DFT results

| Compound | Space group | System | Theory | Remark | Formation enthalpy [eV atom⁻¹] | measured |
|---|---|---|---|---|---|---|
| PdInSn | R3m | - | DFT-PBEsol | - | -0.24 | - |
| FeZn6 | Fm-3m, cubic | moments aligned ferromagnetically | DFT-PBEsol | - | -0.02 | - |
| PdPtNi2Si4 | P1, triclinic | P1 chemical order, 33% hetero-pairs | optB88-vdW | doubtful: it includes the strain energy of another functional's geometry | -0.46 | - |
| GeSe | P63/mmc, hexagonal | - | TM | doubtful: it includes the strain energy of another functional's geometry | -0.12 | GeSe (Pnma): formation enthalpy -50.3 kJ/mol (298.15 K, fluorine combustion calorimetry) |
| RbAgPtF6 | P312, trigonal | - | DFT-PBEsol | - | -1.68 | - |
| Zr6PtSn | Pm-3, cubic | - | OFR2 | - | -0.50 | - |
| LiMgPdPb | F-43m | - | DFT-r2SCAN | - | -0.47 | - |
| CdGePAs | P1, triclinic | - | PET-OMAD-S (machine-learned potential) | - | -0.07 | - |
| Zn2SiO4-II | - | - | DFT-r2SCAN | - | -2.28 | Zn2SiO4 (R-3): formation enthalpy -1636.7 kJ/mol, or -2.4233 eV/atom (298 K) |
| PtSe | R-3m, rhombohedral | - | optPBE-vdW | - | -0.26 | - |
| ThSi2-type YSi2 | I41/amd, tetragonal | - | optB88-vdW | - | -0.48 | - |
| TiMo2Se2Te4 | P3m1, trigonal | - | DFT-HSE06 | doubtful: it includes the strain energy of another functional's geometry | -0.61 | - |
| ordered Hf3Sn0.5Si0.5 | Pm-3, cubic | - | RPA@r²SCAN | - | -0.18 | - |
| MgNbVO6 | Cm, monoclinic | - | DFT-r2SCAN | - | -2.82 | - |
| RuPt2Ni2Al5 | P4mm, tetragonal | - | WC | doubtful: it includes the strain energy of another functional's geometry | -0.79 | - |
| Cu2MoSe4 | Ama2, orthorhombic | - | PET-OMat-S (machine-learned potential) | doubtful: it includes the strain energy of another functional's geometry | -0.11 | - |